crystal, space group, theory, formation enthalpy [eV per atom]
CdCu2O3, Pmmn, MACE-MPA-0 (machine-learned potential), -0.82
Ga6Te2Se3S, P3m1, HSE06+D3(BJ), -0.57